First-principles data

Compound & Space group & Method & Debye temperature (elastic) [K] \\
\hline
Ga3AlP2N2 & Cmm2 & PET-OMAD-S (machine-learned potential) & 496.5 \\
Ta2Ni4Al5Ge & I4/mmm, no. 139 & SevenNet-0 (machine-learned potential) & 275.2 \\